Ga₃NP₂ (P6₃mc, no. 186) was studied in r2SCAN meta-GGA, where its calculated band gap equals 0.00 eV.